DFT results

When a surface Si atom (bonded to 3 Co and 3 Si, and to C of the adsorbate; level with the adsorbate-free surface's top heavy atom) beside reacted AlMe2(OiPr) (split into C4H10AlO (on Co and Si) and CH3 (on Si)) on CoSi$_2$(111) without adsorbates, its outer trilayer consisting of one Co plane between two Si planes (surface coverage 0.91 nm⁻²) is calculated with r2SCAN+rVV10 (remark: other products may be lower), the shortest bond length Si-Co is 2.32 Å, the longest bond length Si-Co is 2.33 Å, the shortest bond length Si-Si is 2.57 Å, the longest bond length Si-Si is 2.59 Å and the bond length Si-C (to the adsorbate) is 1.89 Å.